DFT results

C10H18O4 [P21/c] was studied in r²SCAN+rVV10 shifted to the HSE06 gap, where its static index of refraction (electronic only) equals 1.58, its electronic contribution to the dielectric constant equals 2.50, its n(589 nm) equals 1.59, its long-wavelength Δn equals 0.042, its birefringence at 589 nm equals 0.045 and its Abbe number (ν$_{d}$) equals 69.
Ca4Au3Ga [Pmm2] was studied in r2SCAN, where its ε$_{2}$^inter(0.5 eV) equals 84, its ε$_{2}$^inter(0.75 eV) equals 49, its ε$_{2}$^inter(1 eV) equals 27, its ε$_{2}$^inter(1.25 eV) equals 16, its ε$_{2}$^inter(1.5 eV) equals 12 and its ε$_{2}$^inter(2 eV) equals 7.5.
Within r2SCAN, Gd$_{4}$VO$_{4}$Se$_{4}$ [C2/m, no. 12] is found to have a conduction-band density-of-states effective mass of 8.9 mₑ, an effective density of states in the conduction band at room temperature of 6.6e+20 cm^-3, a splitting between the lowest CB and the next like-spin CB of 0.01 eV, an opposite-spin CB edge relative to the overall CB minimum of 0.55 eV, an effective hole mass of 2.6 mₑ and a valence-band density-of-states effective mass of 5.2 mₑ.
Ag$_{2}$Si$_{2}$O$_{5}$ [Pbcn, no. 60] was studied in r²SCAN shifted to the HSE06 gap, where its refractive index for 589 nm light polarised parallel to the a-axis equals 1.77, its refractive index at 589 nm for light polarized along b equals 1.82 and its RI at 589 nm (along c) equals 1.75.